First-principles data

Compound & Space group & Case & Functional & Maximum long-time d-shell magnetic moment in the paramagnetic phase [μ_B] & Largest instantaneous d-shell magnetic moment [μ_B] \\
\hline
Ag₂MoBr₆ & R3̄ & freestanding sheet, 2-layer-thick film & PBEsol+DMFT & 2.183 & 2.617 \\